| Compound | Symmetry | Method | Result |
|---|---|---|---|
| Sr2RuPt3Ge4 | P-4m2 | r²SCAN | volume-normalised absorption cross-section of a small spherical particle in water over 400–700 nm 23 μm²/μm³; volume-normalised absorption cross-section of a small spherical particle in water over 700–1350 nm 5.0 μm²/μm³ |
| Rb$_{2}$KSbCl$_{6}$ | P2$_{1}$/c | r2SCAN+rVV10 | V$_{zz}$(Rb) -1.82 ×10²¹ V/m²; electric field gradient asymmetry η at the rubidium nucleus 0.44; absolute value of the nuclear quadrupole coupling constant of rubidium 5.89 MHz; highest NQR transition frequency for Rb 3.03 MHz; V$_{zz}$(K) 0.57 ×10²¹ V/m²; electric field gradient asymmetry η at the potassium nucleus 0.35 |
| Sc$_{2}$AuZn | P4/mmm | r²SCAN | Sc 3d projected DOS at the Fermi level (states/eV per Sc atom) 0.75; Au 5d projected DOS at the Fermi level (states/eV per Au atom) 0.072; Zn 3d projected DOS at the Fermi level (states/eV per Zn atom) 0.013 |
| NaScSeS | R3m | r²SCAN | bulk modulus 52 GPa |
| Sc$_{2}$FeAl | P4/mmm | r²SCAN | first-neighbor distance r(Sc–Fe) 2.77 Å; first-neighbor distance r(Sc–Al) 2.97 Å |
| La$_{4}$PtSe$_{3}$ | Cmmm | r2SCAN+rVV10 | second-order elastic constant C$_{44}$ 24.2 GPa; second-order elastic constant C$_{55}$ 50.5 GPa; second-order elastic constant C$_{66}$ 23.4 GPa |
| Sr$_{2}$PdIrO$_{6}$ | C2/m | r²SCAN | V$_{zz}$(Sr) -7.90 ×10²¹ V/m²; electric field gradient asymmetry η at the strontium nucleus 0.55; absolute value of the nuclear quadrupole coupling constant of strontium 58.3 MHz; highest NQR transition frequency for Sr 9.46 MHz |
| Lu$_{2}$BiO$_{2}$ | I4/mmm | r²SCAN | absolute value of the nuclear quadrupole coupling constant of bismuth 836 MHz; highest NQR transition frequency for Bi 139 MHz; V$_{zz}$(O) 1.14 ×10²¹ V/m²; electric field gradient asymmetry η at the oxygen nucleus 0.00; absolute value of the nuclear quadrupole coupling constant of oxygen 0.703 MHz; highest NQR transition frequency for O 0.211 MHz |
| Hf4NiRh | I422 | r²SCAN | R at λ = 450 nm 54 %; R at λ = 550 nm 57 %; R at λ = 633 nm 59 %; R at λ = 650 nm 60 % |
| RhPoBr | C2/m | r2SCAN+rVV10 | hole effective mass m$_{h}$* at 3° from [100] 0.50 m_0; m$_{h}$* (∥ b) 1.8 m_0; m* of holes at 3° from the normal to (001) 2.1 m_0 |
| Sr$_{3}$Bi$_{2}$Te$_{2}$S$_{4}$ | R$\bar{3}$m | r2SCAN+rVV10 | splitting of the top two valence bands 0.46 eV |
| HoTe$_{2}$O$_{5}$Cl | P$\bar{1}$ | r2SCAN+rVV10 | first-neighbor distance r(Te–O) 1.86 Å; first-neighbor distance r(Ho–O) 2.25 Å; first-neighbor distance r(Ho–Cl) 2.91 Å; first-neighbor distance r(Te–Cl) 2.95 Å |
| TlMgAuSe$_{2}$ | P2/c | HSE06 | computed direct gap E$_{g}$^dir 2.19 eV; computed SOC-corrected band gap 1.69 eV; computed lowest direct energy gap with spin–orbit effects 2.03 eV |
| La$_{2}$Mg$_{17}$Ru$_{4}$ | I$\bar{4}$2m | r²SCAN | average La Bader charge 0.84 e; average Mg Bader charge 1.15 e; average Ru Bader charge -5.32 e |
| Mg$_{5}$In$_{4}$Sn$_{2}$ | Pbam | r²SCAN | electronic density of states at the Fermi level N(E$_{F}$) 0.38 per eV per atom |
| ScGa$_{2}$Cl$_{5}$ | C2/c | r2SCAN+rVV10 | electron DOS mass m$_{de}$ 3.0 m_0; conduction-band effective DOS at 300 K 1.3e+20 cm^-3; gap to the next-higher conduction band 0.08 eV; effective mass of holes 2.2 m_0; valence band DOS mass 4.8 m_0; effective density of states for holes at T = 300 K 2.6e+20 cm^-3 |